{"formula": "Cs₂HgClBr₃", "sg": "Immm", "case": "-1% biaxial strain in the (100) plane", "xc": "PET-OMAD-S (machine-learned potential)", "mean atomic volume [Å3/atom]": 36.8}